When 4H-SiC (P63mc) with Sb on 2.78% of the Si sites (1.3×10²¹ cm⁻³) (periodic array of neutral dopants, site beside 4 C (quasi-cubic), at the undoped r2SCAN lattice, site symmetry 3m) is calculated with r²SCAN (remark: not checked against measurements; another form is close in energy, and other methods may prefer it), the spin–orbit coupling (SOC) contribution to the Fermi level position above the conduction band bottom for rigid-band filling of the pure host to the same electron density is 0.000 eV. When a free-standing (001) nanofilm (thickness 0.85 nm) of TiSi2 (Fddd) (a < b < c, 4 atomic layers thick, T = 300 K, transport along [100]) is calculated with r²SCAN (remark: not checked against measurements), the Sharvin conductance per unit width with E_F shifted by -0.2 eV is 5.76 G₀/nm, the Sharvin conductance per unit width with E_F shifted by -0.1 eV is 6.18 G₀/nm, the Sharvin conductance per unit width with E_F shifted by +0.1 eV is 8.65 G₀/nm and the Sharvin conductance per unit width with E_F shifted by +0.2 eV is 9.30 G₀/nm.